## GaAl2N2Sb (space group Cm)
DFT (PBEsol) results
volume: 14.7 Å³ per atom

## Au2Ni4In2BC (space group I4/mmm)
DFT (PBEsol) results
volume: 13.2 Å³ per atom

## MgY2F8 (space group C2/m), -1.5% uniaxial strain along [010]
DFT-LDA results
volume: 12.2 Å³ per atom

## BaLa2Hg3 (space group P4/mmm), on the lattice of CaLa2Hg3
DFT (PBEsol) results
density of states within about 0.2 eV of the Fermi level: 1.022 states/eV per atom

## CaZn2Al (space group R-3m)
DFT (PBEsol) results
formation energy: -0.19 eV per atom

## In2Ga2P2SbAs (space group P2)
vdW-DF3-opt2 results
volume: 26.0 Å³ per atom

## Sn2GePb9 (space group P3m1)
HSE06 hybrid DFT results
lowest optical phonon at the zone centre (negative if imaginary): 11.46 cm⁻¹

## tetrapalladium sulfide (space group P-42_1c)
HSE06 hybrid DFT results
remark: without LO-TO splitting
highest zone-center phonon frequency: 344 cm⁻¹

## Zn4Al3GaP4O4 (space group P1)
r²SCAN0 results
calculated band gap: 3.16 eV

## MnRuNiAl (space group F-43m)
r²SCAN+SOC results
net magnetic moment: 1.01 μB per atom

## Sr2Se3 (space group I41md)
DFT (PBEsol) results
remark: without LO-TO splitting
highest zone-center phonon frequency: 240 cm⁻¹

## SrTaP2O8 (space group C2/m), +2% biaxial strain in the (001) plane
DFT-LDA results
density of states within about 0.4 eV of the Fermi level: 0.420 states/eV per atom

## arsenopyrite-type FeAsTe, -1% uniaxial strain along [010]
GLLB-SC results
calculated smallest direct gap: 1.346 eV

## ordered SnS0.75Se0.25 (space group P4/mmm)
MACE-MPA-0 (machine-learned potential) results
volume: 25.8 Å³ per atom

## DyCu4In (space group F-43m)
DFT (PBEsol) results
remark: doubtful
density of states within about 0.2 eV of the Fermi level: 1.575 states/eV per atom

## Mo2MnVPt4 (space group Cmmm)
DFT (PBEsol) results
lowest optical phonon at the zone centre (negative if imaginary): 80.24 cm⁻¹